1. LaAgI4 (Pmc2_1, orthorhombic): vdW-DF-cx (remark: doubtful: it includes the strain energy of another functional's geometry) ΔEf -1.39 eV per atom